[DFT-r2SCAN] Ag3LiS2 (R-3m) (remark: doubtful: it relaxed to a cell whose proportions differ from the given one's by over 8%): electron effective mass m* = 0.61 m_e
[DFT (LDA)] cadmium(II) selenide (P6₂22, no. 180): density of states within about 0.4 eV of the Fermi energy = 0.067 states/eV per atom